DFT results

revPBE predicts that LaScHf2O7 in Immm (C2 configuration, 67% heteroatomic pairs) (remark: doubtful: the cells may differ in a second way, such as a distortion that only some of them made, so their differences needn't come from the stated change) has a volume of 13.2 Å³ per atom.

DFT (PBEsol) gives LiBiTi2O6 in R3 (under biaxial strain of -1.5% in the (0001) plane) a hole mass (harmonic mean over directions) of 1.895 m_e, an energy relative to the unstrained cell of 4.803 meV/atom and a mean in-plane stress, positive in tension of -4.233 GPa.

DFT (r2SCAN) gives NbSiC2 in P63mc a lowest optical phonon at the zone centre (negative if imaginary) of 76.22 cm⁻¹.

PET-OMAD-S (machine-learned potential) predicts that CsTlF3 in Fm-3m (under biaxial strain of +0.8% in the (110) plane) has an energy relative to the unstrained cell of 0.346 meV/atom and a mean in-plane stress, positive in tension of 0.321 GPa.

MACE-MPA-0 (machine-learned potential) gives Pb2TiSnO6 in I4mm a shear modulus (Hill average) of 17.53 GPa, a Young's modulus (Hill average) of 48.86 GPa, an elastic constant C11 of 204.4 GPa, an elastic constant C12 of 48.55 GPa, an elastic constant C13 of 47.46 GPa and an elastic constant C33 of 74.02 GPa.

DFT (PBE) gives Al7P2As5 in R3m (under biaxial strain of +0.5% in the (0001) plane) (remark: doubtful) an electron effective mass of 0.33 electron masses.

DFT-LDA predicts that HfZr2NbO8 in P-4m2 (under biaxial strain of +0.75% in the (001) plane) (remark: doubtful: the average over energy may be far from the value at the Fermi level itself, and can even change the other way) has a density of states within about 0.4 eV of the Fermi level of 0.254 states/eV per atom.

DFT (PBE) predicts that a nanosheet of Mo3WS4Se4 (remark: doubtful) has an ionization energy of 5.19 eV.

MACE-MPA-0 (machine-learned potential) gives MgZn3S2Se2 in P3m1 (under uniaxial strain of -2.25% in the [0001] direction, other dimensions fixed) (remark: without LO-TO splitting) a highest zone-center phonon of 359 cm⁻¹.

DFT (PBE) predicts that LaAsP2 in C2/m (+3% equibiaxial strain in (010), other strain components zero) has a computed band gap of 0.00 eV.

CHGNet 0.3.0 (machine-learned potential) gives CoRu3Si4 in Pm (uniaxial strain ∥ [100]: +0.75%) an energy relative to the unstrained cell of 0.244 meV/atom and a uniaxial stress, positive in tension of 0.519 GPa.

DFT (PBE) gives HoRh3Ni3Si4 in P-6m2 a volume of 13.7 Å³ per atom.